DFT results

BiSb2Te3 [P-3m1] by r2SCAN+rVV10 → interband ε_2 at 0.5 eV 20, interband ε_2 at 0.75 eV 19, interband ε_2 at 1 eV 22, interband ε_2 at 1.25 eV 31, interband ε_2 at 1.5 eV 46, interband ε_2 at 2 eV 60
cubic Al2CuPd [Fm-3m] by r2SCAN → interband ε_2 at 3 eV 14, interband ε_2 at 5 eV 5.6
orthorhombic Zn4AuIrLa2 [Amm2] by r2SCAN → interband ε_2 at 3 eV 13, interband ε_2 at 5 eV 6.6
rhombohedral InAgPdBa [R3m] by r2SCAN → interband ε_2 at 0.5 eV 67, interband ε_2 at 0.75 eV 32, interband ε_2 at 1 eV 16, interband ε_2 at 1.25 eV 10, interband ε_2 at 1.5 eV 7.1, interband ε_2 at 2 eV 6.1
triple perovskite Os2Ba3NaO9 by r2SCAN → interband ε_2 at 3 eV 3.0, interband ε_2 at 5 eV 2.1
W2N3 [P63/mmc] by r2SCAN+rVV10 → interband ε_2 at 0.5 eV 6.7, interband ε_2 at 0.75 eV 2.8, interband ε_2 at 1 eV 3.1, interband ε_2 at 1.25 eV 4.2, interband ε_2 at 1.5 eV 3.8, interband ε_2 at 2 eV 6.6
orthorhombic CdPd5 [Cmmm] by r2SCAN → interband ε_2 at 0.5 eV 84, interband ε_2 at 0.75 eV 61, interband ε_2 at 1 eV 48, interband ε_2 at 1.25 eV 35, interband ε_2 at 1.5 eV 26, interband ε_2 at 2 eV 17
orthorhombic Cu3Sc2 [Cmce] by r2SCAN → interband ε_2 at 0.5 eV 103, interband ε_2 at 0.75 eV 65, interband ε_2 at 1 eV 46, interband ε_2 at 1.25 eV 30, interband ε_2 at 1.5 eV 22, interband ε_2 at 2 eV 12
monoclinic NbSc5C4 [C2/m] by r2SCAN → interband ε_2 at 0.5 eV 35, interband ε_2 at 0.75 eV 27, interband ε_2 at 1 eV 20, interband ε_2 at 1.25 eV 20, interband ε_2 at 1.5 eV 22, interband ε_2 at 2 eV 14
orthorhombic Ir3Cr2V [Cmmm] by r2SCAN → interband ε_2 at 0.5 eV 50, interband ε_2 at 0.75 eV 51, interband ε_2 at 1 eV 46, interband ε_2 at 1.25 eV 41, interband ε_2 at 1.5 eV 41, interband ε_2 at 2 eV 43
tetragonal Al8NiSc2 [P4/mmm] by r2SCAN → interband ε_2 at 3 eV 18, interband ε_2 at 5 eV 10
tetragonal Rh5ZrP [P4/mmm] by r2SCAN → interband ε_2 at 0.5 eV 68, interband ε_2 at 0.75 eV 54, interband ε_2 at 1 eV 33, interband ε_2 at 1.25 eV 26, interband ε_2 at 1.5 eV 23, interband ε_2 at 2 eV 21